DFT results

When Y2ScGa2 (space group C2/m) is calculated with r²SCAN, the C11 is 91.9 GPa, the C12 is 57.8 GPa, the C13 is 33.8 GPa, the C22 is 97.6 GPa, the C23 is 54.6 GPa and the C33 is 114 GPa. When CaSn2GeTe4 (space group P2/m) is calculated with r2SCAN+rVV10, the mean Bader charge on calcium atoms is 1.43 e, the mean Bader charge on tin atoms is 0.74 e, the mean Bader charge on germanium atoms is 0.48 e and the mean Bader charge on tellurium atoms is -0.85 e. We ran HSE06 on K3ZrSe3 (space group C2/m) and found that its calculated smallest direct gap is 1.12 eV and its calculated band gap including spin-orbit coupling is 1.03 eV. When ZrRhZn (space group Cmcm) is calculated with r²SCAN, the 4d orbital population per Zr atom (occupied states) is 3.1, the occupied Zr 4d band centre relative to EF is -2.35 eV, the 4d orbital population per Rh atom (occupied states) is 8.4, the occupied Rh 4d band centre relative to EF is -2.91 eV, the 3d orbital population per Zn atom (occupied states) is 9.9 and the occupied Zn 3d band centre relative to EF is -7.44 eV. When K3TiCl6 (space group P21/c) is calculated with r2SCAN+U+rVV10, the bulk-to-shear modulus ratio is 2.13, the vl is 3.93 km/s, the vt is 2.11 km/s, the average speed of sound is 2.36 km/s, the T_Debye is 235 K and the κph,min is 0.51 W/(m K). We ran r²SCAN on the 119Sn Mössbauer spectrum of Sc5Sn2Bi (space group I4/mcm) and found that its isomer shift (IS) at the Sn site relative to CaSnO3 or SnO2 is 1.81 mm/s, its nuclear quadrupole splitting of Sn is -0.85 mm/s, its principal EFG component Vzz at the Sn site is 9.75 ×10²¹ V/m² and its asymmetry parameter of the electric field gradient at Sn is 0.58. We ran r²SCAN on CsTcH2F8 (space group P-1) and found that its E above hull is 0.0 meV per atom, its cohesive energy is 3.85 eV atom⁻¹ and its crystallographic density Dx is 3.44 g/cm^3. When LiVI4 (space group P-1) is calculated with HSE06, the max. abs. magnetic moment per V atom (within atomic spheres) is 2.00 Bohr magnetons. When Nb2Ni3Cu (space group P63/mmc) is calculated with r²SCAN, the unscreened plasma frequency is 2.92 eV, the root-mean-square Fermi velocity is 2.43 ×10⁵ m/s, the electrical resistivity times electron MFP is 15.4 ×10⁻¹⁶ Ω m², the lowest plasma frequency ωp is 2.85 eV, the plasma frequency along the direction where it is highest is 2.95 eV and the ρ0λ along the best axis is 14.8 ×10⁻¹⁶ Ω m². When BaScPuO6 (space group P-31c) is calculated with r²SCAN, the formation enthalpy is -3.0 eV atom⁻¹. When Ti4C2P (space group Cmcm) is calculated with r²SCAN, the real part of the dielectric constant at a wavelength of 633 nm is 4.9 and the imaginary part of the relative permittivity at 633 nm is 15. When Li3MnTi2Se6 (space group P-1) is calculated with r²SCAN, the calculated smallest direct gap is 0.45 eV. When La8Ir5Pt (space group I-4) is calculated with r²SCAN, the La 5d PDOS at EF (states/eV/La atom) is 0.50, the La 4f PDOS at EF (states/eV/La atom) is 0.054, the Ir 5d PDOS at EF (states/eV/Ir atom) is 0.17 and the Pt 5d PDOS at EF (states/eV/Pt atom) is 0.079. We ran r²SCAN on Ti4SiC2 (space group Cmcm) and found that its resistivity–mean free path product along the worst axis is 25.4 ×10⁻¹⁶ Ω m². When SrMg5Zn2 (space group Immm) is calculated with r²SCAN, the resistivity–mean free path product along the worst axis is 14.4 ×10⁻¹⁶ Ω m². We ran r²SCAN on La3Pt4Zn2 (space group C2/m) and found that its resistivity–mean free path product along the worst axis is 28.2 ×10⁻¹⁶ Ω m². We ran r²SCAN on K3BiF8 (space group C2/c) and found that its E above hull is 0.0 meV per atom, its cohesive energy is 3.62 eV atom⁻¹, its crystallographic density Dx is 3.98 g/cm^3 and its DFT+SOC formation energy is -2.588 eV atom⁻¹. We ran r²SCAN on PbAlO(BO3) (space group Pnma) and found that its C44 is 92.2 GPa, its C55 is 78.5 GPa and its C66 is 61.6 GPa. When Ca2AsBr (space group C2/c) is calculated with r2SCAN+rVV10, the mean Bader charge on calcium atoms is 1.46 e, the mean Bader charge on arsenic atoms is -2.03 e and the mean Bader charge on bromine atoms is -0.89 e. When TiGa2 (space group Cmmm) is calculated with r²SCAN, the resistivity–mean free path product along the worst axis is 25.5 ×10⁻¹⁶ Ω m². We ran r2SCAN+rVV10 on Y2Te5O13 (space group P-1) and found that its average Bader volume of Y is 12.2 Å3, its average Bader volume of Te is 17.8 Å3 and its average Bader volume of O is 14.5 Å3. We ran r2SCAN+rVV10 shifted to the HSE06 gap on GaCl3 (space group C2/m) and found that its nb(589 nm) is 1.68, its n(589 nm) at 3° from the a axis is 1.74 and its refractive index at 589 nm nearly normal to the ab plane is 1.76. When Ti3TeCl7 (space group P3m1) is calculated with r2SCAN+U+rVV10, the crystallographic density Dx is 3.05 g/cm^3 and the DFT+SOC formation energy is -1.698 eV atom⁻¹. When TlAgUS3 (space group Cmcm) is calculated with r2SCAN+rVV10, the average volume per atom is 24 Å³/atom. We ran r²SCAN on Ag3IO6 (space group C2/m) and found that its conduction-band effective mass along b is 1.1 mₑ, its me* (4° from c*) is 1.1 mₑ and its electron effective mass along a direction 4° from [100] is 13 mₑ. When the 193Ir Mössbauer spectrum of Sc2Ni3IrGe4 (space group P-4m2) is calculated with r²SCAN, the δIS (Ir, rel. to Ir metal) is -0.07 mm/s. When Tl2PbHfSe4 (space group C2/c) is calculated with r2SCAN+rVV10 shifted to the HSE06 gap, the calculated energy difference ΔE (absorption onset minus band gap) is 1.22 eV, the direct-transition absorption onset at α = 10 × 10⁴ cm⁻¹ is 2.55 eV, the direct absorption coefficient at 589 nm is 0.55 per μm and the limiting efficiency of a 0.5-micrometre-thick solar cell based on the direct absorption spectrum is 7.3 %. We ran r2SCAN+rVV10 on Rb2SrU2S7 (space group I4/mmm) and found that its E above hull is 69 meV per atom, its cohesive energy is 4.80 eV atom⁻¹, its crystallographic density Dx is 4.48 g/cm^3 and its DFT+SOC formation energy is -1.722 eV atom⁻¹. We ran HSE06 on Cs2ZnSnCl6 (space group Fm-3m) and found that its calculated bandgap energy is 2.7 eV. When NbVMn2 (space group Pmma) is calculated with r²SCAN, the g(EF) is 0.69 per eV per atom. When Mg3RhIn3 (space group P63/mmc) is calculated with r²SCAN, the mean Bader charge on magnesium atoms is 1.49 e, the mean Bader charge on rhodium atoms is -3.16 e and the mean Bader charge on indium atoms is -0.43 e. We ran HSE06 on CeThS4 (space group P4/mmm) and found that its calculated smallest direct gap is 1.81 eV, its calculated band gap including spin-orbit coupling is 1.56 eV and its calculated minimum direct band gap with spin-orbit coupling is 1.68 eV.